Calculated properties

Calculations on a Mg dopant on an In site (site 2 of 2) in In$_3$Te$_4$ in R$\bar{3}$m, rhombohedral (1/12 substitution) with GAM (remark: doubtful: it includes the strain energy of another functional's geometry) yield an energy of substitution of -0.39 eV.

Calculations on a Ti dopant on a Sc site (9-fold site) in Sc$_5$Si$_2$Sb in Fmmm, orthorhombic (1/20 substitution) with SevenNet-0 (machine-learned potential) yield an energy of substitution of 0.39 eV.

Calculations on a (100)-cut slab of Pd$_2$Au$_2$Bi (approximately 14 Å thick, indexed in the ordered unit cell, with Cu on the outermost Au sites) with HSE06 yield a theoretical band gap of 0.00 eV.

With optPBE-vdW, we obtain for a neutral Ta vacancy (site 1 of 2) in a sheet of Ta$_2$W$_2$MoS$_{10}$ (30-site supercell, all Δμ = 0 relative to the elemental phases) (remark: doubtful: it includes the strain energy of another functional's geometry) a defect formation enthalpy ΔH$_f$ of 5.88 eV.